Simulation summary

Q: What does a mean-field microkinetic model on rev-vdW-DF2 (worse than guessing on published processes) give for thermal ALD of RuAl on Al/Ru-terminated RuAl(110) from [RuCl2(CO)3]2, then AlH3(N(CH3)3) (doses: 10 Pa for 2 s then 100 Pa for 10 s, with 5 s purges) (remark: this model missed its lab check; growth from the precursor alone may be false; the model has no sink for the precursor's carbon, so any that stays limits growth; some by-products' volatility is assumed; by-products leave only because the model's crowding weakens their binding; the cycles deposit an excess of the co-reactant's metal, off the film's composition, with solid Al2O3 favoured; the amount may depend on the film's assumed reach; the co-reactant alone keeps depositing its own metal)?
A: The net Al deposition per ALD cycle at 100 °C is 1000 atoms/nm² and the net Ru deposition per ALD cycle at 100 °C is 2.4 atoms/nm².

Task: estimate the result of a mean-field microkinetic model on r2SCAN+rVV10//rev-vdW-DF2 (worse than guessing on published processes) for thermal ALD of CuAl2 on Al/Cu-terminated θ-CuAl2(101) from Cu(acac)2, then AlCl3, then H2 (doses: 10 Pa for 2 s then 100 Pa for 10 s then 100 Pa for 10 s, with 5 s purges, acac: acetylacetonate) (remark: this model missed its lab check; growth from the precursor alone may be false; the precursor already loosens a ligand as it lands; the model has no sink for the precursor's carbon, so any that stays limits growth; some by-products' volatility is assumed; saturation is unsure, as dense layers rebuild the surface; no growth of CuAl2, with solid Al2O3 favoured; that may be false, as this functional puts deposition too far uphill; not yet steady).
Answer: net Al deposition per ALD cycle at 400 °C 0.00 atoms/nm² and net Cu deposition per ALD cycle at 400 °C 0.00 atoms/nm²